Within r²SCAN, the Zn_Al defect (11-fold site) in MgPtAl5 intermetallic (P4/mmm) (1 in 20) is found to have a unit-cell edge length a of 4.230 angstrom, a c of 6.734 angstrom, an average of the 11 shortest interatomic distances from the doping site of 2.842 angstrom and a volumetric strain based on volume per atom of -0.287 %. Within r²SCAN, the As_Bi defect (site 1 of 2) in barium bismuth oxide Ba2Bi2O7 (Imma) (1 in 8) is found to have a unit-cell edge length a of 7.938 angstrom, a cell length b of 10.92 angstrom, a c of 8.111 angstrom, an average of the 6 shortest interatomic distances from the doping site of 1.894 angstrom and a volumetric strain based on volume per atom of -2.725 %. Within GGA-PBEsol, MnNiCu2 (I-4m2) is found to have a unit-cell edge length a of 3.577 angstrom and a c of 7.131 angstrom. Within r²SCAN, the Bi_Sn defect (site 1 of 3) in Ba2CuZn3Sn4 intermetallic (C222) (1 in 12) is found to have a unit-cell edge length a of 6.718 angstrom, a cell length b of 6.719 angstrom, a c of 11.21 angstrom, an average of the 4 shortest interatomic distances from the doping site of 2.937 angstrom and a volumetric strain based on volume per atom of 1.027 %. The Ge_Si defect in sodium aluminum silicide NaAlSi (P4/nmm) (1 in 8) was studied in r²SCAN, where its unit-cell edge length a equals 4.112 angstrom, its c equals 7.306 angstrom, its average of the 4 shortest interatomic distances from the doping site equals 2.598 angstrom and its volumetric strain based on volume per atom equals 0.286 %. Within GGA-PBEsol, Co2NiAg (I4/mmm) is found to have a unit-cell edge length a of 3.574 angstrom and a c of 7.512 angstrom. tetragonal CsAuBr3 perovskite was studied in r²SCAN, where its unit-cell edge length a equals 7.794 angstrom, its c equals 11.50 angstrom, its ρ equals 5.417 g/cm³, its mean distance to the closest neighbouring atom equals 2.762 angstrom and its mean shortest distance from Br to any other atom equals 2.474 angstrom. Measurements on it find a = 7.759, c = 11.308 Å (tetragonal distorted perovskite, powder X-ray diffraction). The Fe_Nb defect in A15 triniobium aluminide (1 in 24) was studied in r²SCAN, where its unit-cell edge length a equals 5.155 angstrom, its average of the 14 shortest interatomic distances from the doping site equals 2.959 angstrom and its volumetric strain based on volume per atom equals -1.584 %.